Within r2SCAN, an As substitutional on S (As_S) (site 5 of 8) in Sn₃Pt₂S₈Se₂ [#156] (1-in-24 replacement) (remark: doubtful: it includes the strain energy of another functional's geometry) is found to have an energy of substitution of 0.84 eV.

A Hg substitutional on Al (Hg_Al) (site 2 of 6) in AgCu₃Al₆ [#156] (1-in-18 replacement) was studied in HSE06, where its energy of substitution equals 0.21 eV.